## amorphous Al2O3 with 7.2 OH per nm², reaction [C5H7O2]* + MoCl5 → Cl* + [C5H7O2]MoCl4* at a full inhibitor layer of acetylacetone (enol) (bound by Hacac + OH* → C5H7O2* + H2O; 3.6 per nm²), less one molecule per cell,, 1.11 nm² cell
optB88-vdW//r²SCAN+rVV10 results
remark: not checked against measurements; one patch of a glass that a learned potential made; the slab has a lower form
reaction energy (from the separated reactants to the adsorbed products): -0.19 eV

## bare monoclinic HfO2(-111), ordered monolayer of the sulfonic acid C18H38O3S (R-SO3H → RSO3* + H*, R = octadecyl, H* on a surface anion)
BEEF-vdW on rev-vdW-DF2 geometries results
remark: this kind of calculation missed its lab check
packing density with the lowest energy per molecule (out of 2.29 and 4.58): 2.29 molecules/nm²

## the gas-phase dissociative electron attachment e⁻ + RhCp(NMe3) → RhCp⁻ + NMe3
r²SCAN-D4//ωB97X-D3(BJ) results
remark: not checked against measurements
thermochemical threshold energy at 0 K: 0.52 eV

## gas-phase reaction MgMeCl → MgCl + Me
a collision-limit estimate on r²SCAN-D4//PBE0-D3(BJ) results
remark: not checked against measurements
log10 of an upper bound on the high-pressure rate constant in s⁻¹ (200 °C): -9.3
log10 of an upper bound on the high-pressure rate constant in s⁻¹ (300 °C): -4.7
log10 of an upper bound on the high-pressure rate constant in s⁻¹ (400 °C): -1.4

## protonation of adsorbed acac by H$_2$O* to form Hacac* and OH* on Ru(10-15), Hacac: acetylacetone (enol), acac: acetylacetonate
optB88-vdW//rev-vdW-DF2 results
remark: not checked against measurements
reaction energy (each species adsorbed separately): -0.22 eV

## amorphous InGaZnO4 of low density (4.75 g/cm³), O atom (bonded to 3 In and 1 Zn at 2.04 to 2.23 Å), defect-free, quenched sample 7
r²SCAN with semicore states results
remark: such values missed their lab check; a learned potential made the glass
quadrupole coupling C_Q of ¹⁷O: 2.59 MHz

## CH$_3$OH* → CH$_3$O* + H* on Al/Rh-terminated RhAl(110)
rev-vdW-DF2 results
O-H distance in the transition state (breaking bond): 1.39 Å
magnitude of the transition state's imaginary frequency (rigid slab): 921 cm-1
net Bader charge on the adsorbate in the transition state: -0.50 e
zero-point correction to the forward barrier: -0.20 eV

## B19′ ZrCu, r2SCAN-relaxed structure, a < b < c
HSE06 results
remark: the lattice has imaginary phonons at 295 K in one or more functionals
mean Fermi velocity: 3.54 ×10⁵ m/s